Simulation summary

Compound & Symmetry & Case & Method & E(ε) − E(0) [meV/atom] & Applied uniaxial stress (σ > 0 for tension) [GPa] \\
\hline
ZrS$_{3}$ & P2$_{1}$/m, no. 11 & +2.25% uniaxial strain parallel to [100] & rev-vdW-DF2 & 3.083 & 2.048 \\